DFT results

ordered In0.4Al0.6Sb0.8As0.2 in R3m, rhombohedral; HSE; theoretical Eg (direct): 0.563 eV; directional harmonic mean hole mass ⟨1/mh*⟩⁻¹: 0.162 m_e